Compound & Space group & Method & Result \\
\hline
Cs$_2$FeSe$_2$ & #72 & PBEsol & arithmetic mean of the Voigt and Reuss shear moduli 7.32 GPa; Young's modulus E in the Hill approximation 19.50 GPa; maximum local spin moment 3.235 μ_B; Poisson's ratio from the Hill-averaged bulk and shear moduli 0.333; longitudinal sound speed in the polycrystalline material 2.489 km/s; aggregate shear-wave velocity V$_S$ 1.246 km/s \\
SnSi7 & P-4m2 & PBEsol & arithmetic mean of the Voigt and Reuss shear moduli 53.08 GPa; Young's modulus E in the Hill approximation 131.6 GPa; c$_{11}$ 162.0 GPa; c$_{12}$ 33.89 GPa; c$_{13}$ 57.17 GPa \\